At the DFT (PBEsol) level, IrRh6Cd (P4/mmm) shows a bulk modulus of 259 GPa. At the LAK level, full-Heusler TiRu2Si (+1% uniaxial deformation along [110], cell otherwise fixed) shows an energy relative to the unstrained cell of 1.825 meV/atom and a uniaxial stress, positive in tension of 4.330 GPa. According to rMS-RPBEl, V2Nb3MoC4 (P3m1) has a magnetic moment of 0.06 μB/atom. At the hybrid DFT (HSE06) level, MgCdZn2Se4 (I-42m) shows an electron effective mass of 0.15 m_e. According to GW (G0W0@HSE06), NiAg2Mn2O6 (R3) (at 4 GPa) has a calculated band gap of 3.45 eV. According to MS-PBEl, ordered ZrS1.25Te0.75 (Pm) (remark: doubtful: it includes the strain energy of another functional's geometry) has a formation energy of -1.31 eV/atom. At the DFT (PBEsol) level, InGa3Al4N8 (P3m1) (3 GPa) shows a volume of 11.2 Å³/atom. According to rVV10, C18H16N2S4 (P-1) has a volume of 11.1 Å³/atom. At the rVV10 level, C2H4N2Te2 (P21/c) shows a calculated smallest direct gap of 0.956 eV. According to mTASK, RuWMoO8 (Cm) (+1.5% (100) biaxial strain) has a calculated band gap of 0.00 eV. At the DFT (r2SCAN) level, Mn3Pt5 (P4/mmm) (remark: not the ground state) shows a density of states within about 0.2 eV of the Fermi level of 0.465 states/eV per atom, a spin polarisation near the Fermi level of 18.79 %, a shear modulus (Hill average) of 72.61 GPa, a Young's modulus (Hill average) of 193.7 GPa, an elastic constant C11 of 321.3 GPa and an elastic constant C12 of 104.2 GPa. According to hybrid DFT (HSE06), Sn4B2TeSe (P-6m2) (in the unit cell of Sn4C2TeSe) has a density of states within about 0.2 eV of the Fermi level of 0.299 states/eV per atom.